According to r2SCAN, Th5Sb3 (space group P6_3/mcm) (lattice parameters set to Th5Bi3 values) has an average nearest-neighbor distance ⟨dNN⟩ of 3.233 Å and a mean distance between the antimony site and the 11 closest atoms of 3.481 Å.
At the PBEsol level, NiCoRuGe6 (space group P3m1) (+5.4% shear deformation between [1-100] and [0001]) shows an average nearest-neighbor distance ⟨dNN⟩ of 2.427 Å, a shortest Ru nearest-neighbour distance of 2.470 Å and a maximum first-shell Ru–neighbour separation r_max of 2.593 Å.